Simulation summary

formula, symmetry, case, theory, remark, result
cubic diamond (carbon), -, "N_C–N_C, charge +1, spin 1/2, about D3d symmetry, nucleus: N with 3 C at 1.48 Å, part of the defect and with the most spin, mean of 2 alike", PBEsol on HSE06 geometries, -, ¹⁴N Fermi contact hyperfine constant 81.2 MHz; axial part b of the ¹⁴N hyperfine interaction (A∥ = a_iso + 2b) 23.6 MHz; C_Q(¹⁴N) -3.18 MHz; local spin population from Voronoi analysis 0.393 electrons
bare TiN(100), -, "ordered monolayer of the sulfonic acid C10H5F17O3S (R-SO3H → RSO3* + ½ H2, R = 1H,1H,2H,2H-perfluorodecyl), 3.74 molecules per nm², 2 per cell", rev-vdW-DF2, this kind of calculation missed its lab check; such changes were mostly too negative, work function shift relative to the uncoated surface 2.24 eV
bare a-Al2O3 surface, -, "N atom (bonded to 2 C, and to Al of the surface) of intact adsorbed pyridine, adsorbed at a surface density of 0.90 × 10¹⁴ per cm²", r2SCAN ΔSCF on r2SCAN+rVV10 geometries, "not checked against measurements; one small patch, and a learned potential made the glass; a bond of the surface opens; less sure, as electrons probably drifted into a level that the hole pulls down", N 1s XPS binding-energy shift relative to N bonded to 2 C in gas-phase py 2.17 eV; final-state (screening) part of the N 1s shift (relative to N bonded to 2 C in gaseous pyridine) -1.19 eV
gaseous ReCl, -, name: rhenium monochloride, binary-encounter-Bethe (BEB) theory on G0W0 levels//ωB97X-D3(BJ), not checked against measurements; a ground state's spin is unsure, maximum total electron ionization cross section σ_max 10.5 Å²; E(σ_max) for electron-impact ionization 62 eV
unpassivated Cu2O(111) surface, -, "etch step F2(g) → F (on 1 Cu) + F (on 3 Cu), with the surface's Cu-Cu and Cu-Cu formed, and Cu-Cu and Cu-Cu parted (F2 breaking its F-F bond), cell area 1.24 nm²", r2SCAN+rVV10, "not checked against measurements; a spin crossing wasn't calculated; no saddle was found; the surface is metastable, as it has a lower form", E_a from the start of the path 0.00 eV
wurtzite zinc(II) oxide, "P63mc, no. 186", "Rh_Zn, charge +2, spin 1/2, about Cs symmetry, nucleus: O with 1 Rh at 1.93 Å and 3 Zn at 2.00 to 2.09 Å, 1.93 Å from the atom with the most spin, mean of 2 alike", HSE06, -, p-orbital spin population in the atom's PAW sphere 0.105 electrons
"amorphous multicomponent oxide with In, Ga and Zn cations in a mole ratio of 1:2:1", -, "O atom (bonded to 3 In and 1 Zn at 2.11 to 2.20 Å), undefected host, quenched structure no. 8", LAK on r2SCAN geometries, such values missed their lab check; a learned potential made the glass, C_Q (e²qQ/h) of ¹⁷O -1.75 MHz
gaseous SnMe3(CH2Ph), -, name: (benzyl)trimethyltin, binary-encounter-Bethe (BEB) theory on G0W0 levels//ωB97X-D3(BJ), not checked against measurements, "σ_ion (total, electron impact, 70 eV) 31.5 Å²; σ_ion (total, electron impact, 100 eV) 30.1 Å²; σ_ion (total, electron impact, 200 eV) 23.3 Å²; σ_ion (total, electron impact, 500 eV) 13.4 Å²; σ_ion (total, electron impact, 1000 eV) 8.03 Å²"
SiH2I on Si-terminated NiSi2(111) with 15.6 Ni atoms per nm² preadsorbed, -, supercell area of 1.15 nm², RPBE//rev-vdW-DF2, the same calculation in rev-vdW-DF2 missed its lab check on clean surfaces, "formation energy taking SiH4(g), HI(g) and H2(g) as reference states -2.02 eV; shift in adsorption energy vs. the clean surface (positive if weaker) -1.09 eV"
a shorted capacitor of wurtzite AlN (0001) between TaC(110) electrodes, -, "8 cation planes thick, rock-salt TaC strained to fit the film, abrupt single-domain model", TASK on r2SCAN+rVV10 geometries, the same calculation in r2SCAN+rVV10 missed its lab check; an electrode reconstructed; includes any change in the interface's bonding, electron barrier change ΔΦ_n upon polarization switching (away from the electrode minus toward it) 0.09 eV
AlH2(dmap) adsorbed on Al/Cu-terminated θ-CuAl2(101), -, dmap: 1-dimethylamino-2-propoxide, rev-vdW-DF2, a bond is so stretched that an adsorbate may be little more than its pieces, zero-point energy change on adsorption (ΔZPE) 0 eV; net atoms-in-molecules (AIM) charge of the adsorbate -0.16 e; work function shift on adsorption at 1 adsorbate per 1.41 nm² -1.50 eV; largest harmonic frequency of the adsorbed species 3045 cm-1
the reaction Ti(CH3)Cl3* → Ti(CH2)Cl3* + H* on Al-terminated Al3Ti(110) precovered with 7.1 CH3 per nm², -, 1.4 nm² cell, rev-vdW-DF2, "this method missed its lab check on clean surfaces' barriers; the layer has a lower arrangement that the search missed; the layer rearranges into a higher form than its reference, and a lower one may exist; the search may have missed a lower arrangement of the layer; the layer is metastable; a lower path may have been missed", transition-state energy relative to the gas-phase reactant 1.60 eV
bilayer of GaSe-type Ga2SSe (S-Ga-Ga-Se from the bottom) in AbbA CbbC stacking, -, "bottom-up stacking notation, uppercase anions", HSE06-D3(BJ) on r2SCAN+rVV10 geometries, "not checked against measurements; sensitive to the layer spacing, which this method didn't relax", E − E(AbbA BaaB) -1.47 meV per unit cell
clean Ru(0001) surface, -, "surface Ru atom (bonded to 9 Ru, and to 2 C of the adsorbate; 0.1 Å above the adsorbate-free surface's top heavy atom) beside intact adsorbed Pt(MeCp)Me3, adsorbed at a surface density of 0.99 × 10¹⁴ per cm²", r2SCAN ΔSCF on r2SCAN+rVV10 geometries, "its lab check passed, but had no case like this; partly dissociated, with a bond stretched by over 18%; at best metastable, as a reacted form is lower", "binding energy of the Ru 3d5/2 photoemission line (zero at the Fermi level, calibrated using one measured line) 279.74 eV; Ru 3d5/2 chemical shift referenced to the substrate's own Ru 3d5/2 line -0.25 eV; Ru 3d5/2 BE shift from the substrate line (initial-state part only) -0.22 eV; Ru 3d5/2 XPS shift due to final-state effects, measured from the substrate's own peak -0.03 eV"
m-zirconium oxide, -, "Y_Zr, charge +1, spin 1, about C1 symmetry, nucleus: O with 3 Zr at 2.09 to 2.40 Å and 1 O at 2.26 Å, 2.68 Å from the atom with the most spin", HSE06, "a lower, rearranged state exists", isotropic ¹⁷O hyperfine constant A_iso -33.6 MHz; A_dip(¹⁷O) (A∥ = A_iso + 2A_dip) -36.5 MHz; nuclear quadrupole coupling constant of ¹⁷O -7.76 MHz; η_Q 0.24; local spin population from Voronoi analysis 0.542 electrons; spin-up minus spin-down s occupation in the atom's PAW sphere 0.012 electrons
amorphous InGaZnO4 with a low mass density of 4.75 g cm⁻³, -, "In atom (neighbours O at 2.07, 2.15, 2.22, 2.22, 2.24 and 2.25 Å; nearest metal Zn at 2.99 Å; 6.53 Å from the defect) at interstitial H (charge 0; as a hydroxyl; nearest metals Ga at 2.4 Å, Zn at 2.6 Å, In at 2.7 Å, Ga at 3.2 Å and Zn at 3.2 Å)", r2SCAN, a learned potential made the glass; it may ionize in a larger cell, s-like net spin within the atom's PAW radius 0.004 electrons; p-orbital spin population in the atom's PAW sphere 0.000 electrons; l = 2 spin population in the atom's PAW augmentation sphere 0.000 electrons